First-principles data

monoclinic InGaZnO4 (IGZO) in P2/m, #10, nearest-neighbor Hf(In)–H(i) pair, ordered alloy | HSE06 | μ_spin(q = +2) 0 μ_B
Sr2Zr7O16 in R-3, O vacancy, site 6c at 0 0 0.43 | HSE06 | (0/2+) defect level above the top of the valence band 4.22 eV | (0/2+) defect level below the bottom of the conduction band 1.45 eV
orthorhombic LaAuGa(001) slab in Imm2, #44, a half layer of Au termination above 2 Ga and, on the other side, a half layer of Au termination above La | r2SCAN | average surface energy of the two slab faces 1.32 J/m2 | half the trace of the mean surface stress tensor (tensile positive) 0.4 N/m
monoclinic Mg(H2SO4)2(HSO4)2(001) slab in P21/c, #14, O termination above H (out of HO2), 2 O (out of HO2), H (out of HO), O, a half layer of S, O (out of HO), O, H (out of HO2), 2 O (out of HO2) and Mg, from the bulk band edges | HSE06 | electron affinity 1.85 eV
BiInS2 in C2/c | r2SCAN+rVV10 | DOS at EF with SOC 0.16 per eV per atom
trigonal BiSnSbO6 in P-31c, #163, V(O), at the allowed chemical potentials that minimize its formation energy | r2SCAN with HSE06 band edges (remark: further charges may be stable) | ΔHf (EF = E_VBM + Eg/2) 1.64 eV
triclinic Ca(H2PO4)2·H2O(001) slab in P-1, #2, H termination above H and O, from the bulk band edges | HSE06 | electron affinity 0.95 eV
Cr3Si-type triniobium aluminide(100) slab, a half layer of Nb termination above Nb2Al | r2SCAN | average surface energy of the two slab faces 2.23 J/m2 | half the trace of the mean surface stress tensor (tensile positive) 2.4 N/m
monoclinic Ag3F5 in C2/m, #12 | r2SCAN | volume 14.9 A^3/atom
monoclinic YSbI6 in C2, #5 | r2SCAN+rVV10 | E_form -0.99 eV atom⁻¹
triclinic Y4Zr3O12(031) slab in P-1, #2, ZrO2 termination above Y4ZrO8, from the bulk band edges | r2SCAN | ionization potential 5.74 eV
rutile-type magnesium hydride(100) slab, H termination above Mg, from the bulk band edges | HSE06 | electron affinity 2.48 eV
monoclinic ZrO2 in P21/c, Al on Zr's site | r2SCAN with HSE06 band edges (remark: further charges may be stable) | number of unpaired electrons in the +2 charge state 1 | number of unpaired electrons in the 0 charge state 1 | number of unpaired electrons in the -1 charge state 0.00
Ni3Ge in I4/mmm, (101) surface, ending in half a plane of Ni over Ni and Ge | r2SCAN | work function Φ 4.44 eV
triclinic GeAt4O12 in P-1, #2, N(O), lattice site 2i, frac. coords [0.19, 0.04, 0.19] | r2SCAN with HSE06 band edges (remark: further charges may be stable) | emission FWHM at 300 K for electron capture in charge state 0 0.64 eV
monoclinic CrRh2Se4(001) slab in C2/m, #12, a half layer of Se termination above a half layer of Cr, a half layer of Se and Rh | r2SCAN | half the trace of the surface stress tensor (tensile positive) 0.7 N/m